First-principles data

[r²SCAN] NaAgZn2F6 (C2/c): r2SCAN gap without SOC = 2.66 eV
[r²SCAN] BaTiF6 (Fm-3m): r2SCAN gap without SOC = 5.54 eV
[r²SCAN] tetragonal Ag₂HgGeTe₄ (#82): r2SCAN gap without SOC = 0.12 eV
[r²SCAN] rhombohedral Bi₃Zn₂Ta₃O₁₄ (#166): r2SCAN gap without SOC = 2.90 eV
[r²SCAN] rhombohedral Bi₃AsTe₃S₃ (#160): r2SCAN gap without SOC = 0.27 eV
[r²SCAN] triclinic GaTeSe₂ (#1): r2SCAN gap without SOC = 0.79 eV
[r²SCAN] rhombohedral InAlSb₂ (#160): r2SCAN gap without SOC = 0.95 eV
[r²SCAN] monoclinic Ca₂SiF₈ (#12): r2SCAN gap without SOC = 8.20 eV